compound & symmetry & method & remark & formation energy [eV per atom] \\
\hline
PSeCl & P2_1/m, no. 11 & rVV10 & - & -0.3 \\
Cu5Ag3 & Cmmm, no. 65 & r²SCAN & - & 0.1 \\
Ca4AlCo3O10 & Cm & r²SCAN & - & -2.4 \\
Au3BaSi & Pm-3m, no. 221 & HSE06 & doubtful: it includes the strain energy of another functional's geometry & -0.5 \\
Zr3S5Te & P3m1, no. 156 & vdW-DF3-opt1 & - & -1.6 \\
GaInSc2N4 & P4mm, no. 99 & GGA-PBEsol & - & -1.0 \\
BaCa3MgTe5 & Cm & BEEF-vdW & - & -1.5 \\
SrBaGe & F-43m, no. 216 & HSE06 & - & -0.5 \\
Ba4CaSe3S2 & Cm, no. 8 & r²SCAN & - & -2.4 \\
Sc3La & Cmmm, no. 65 & MACE-MPA-0 (machine-learned potential) & - & 0.1 \\
Nb2BaF6 & P-31m, no. 162 & r²SCAN & - & -3.1 \\
Ti2SiGe3 & Cm, no. 8 & HSE06 & doubtful: it includes the strain energy of another functional's geometry & -0.3 \\
Zn3Au2La & P6/mmm, no. 191 & r²SCAN+SOC & - & -0.5 \\
Sr4O3 & P-43m & TM & - & -2.2 \\
Al2CS & P-4m2, no. 115 & PET-OMat-S (machine-learned potential) & - & -0.6 \\
AgRbCsCl7 & I-4m2, no. 119 & r²SCAN & - & -1.1 \\
Hf3ZrMo2N6 & P-6m2 & SCAN & doubtful: it includes the strain energy of another functional's geometry & -1.2 \\
RhRuTa2 & Fm-3m, no. 225 & GGA-PBEsol & - & -0.2 \\
Bi2Ca2Sr3O2 & P-4m2, no. 115 & HSE06 & - & -1.8 \\
In2BNAs2 & P3m1 & GGA-PBEsol & - & 0.1 \\
GaAu2TiLa & I-4m2, no. 119 & r²SCAN+SOC & - & -0.7 \\
FrCsAgScCl6 & F-43m & GGA-PBEsol & - & -1.8 \\
Ta2SiGe & P2/m, no. 10 & r²SCAN+SOC & - & -0.1 \\
YSbO4 & P2_1/c, no. 14 & GGA-PBEsol & - & -2.4 \\